Simulation summary

| crystal | system | functional | remark | shortest bond from adsorbate S to surface Re [Å] |
|---|---|---|---|---|
| ethanethiol/Re(0001) adsorption system with a bare substrate surface | molecular adsorbate, areal density 0.95 nm⁻² | vdW-DF2 | at best metastable, as a reacted form is lower in r2SCAN+rVV10 | 2.51 |